With r²SCAN, we obtain for MgZnCd2Te4 (Cm, #8) a minimum first-shell distance around Cd of 2.818 Å and a distance from cadmium to the furthest atom in its first coordination sphere of 2.854 Å.

With r²SCAN, we obtain for MgCd5S6 (Cm, #8) a minimum first-shell distance around Cd of 2.538 Å and a distance from cadmium to the furthest atom in its first coordination sphere of 2.552 Å.

Calculations on Zn2CdHgS3Se (Pm, #6) with HSE yield a minimum first-shell distance around Cd of 2.548 Å and a distance from cadmium to the furthest atom in its first coordination sphere of 2.568 Å.

Calculations on BeCdSe2 (Cm, #8) with r²SCAN yield a minimum first-shell distance around Cd of 2.624 Å and a distance from cadmium to the furthest atom in its first coordination sphere of 2.641 Å.

With r²SCAN, we obtain for CdSnSiO5 (C2/c) (-2.4% uniaxial strain along [001]) (remark: doubtful: two programs disagree under PBEsol) a minimum first-shell distance around Cd of 2.143 Å.